Calculated properties

WC gives SrTiO3 (Amm2) a calculated smallest direct gap of 2.278 eV. Experiment gives SrTiO3 (Pm-3m) a smallest direct gap of 3.74 eV (photoelectrolysis quantum efficiency).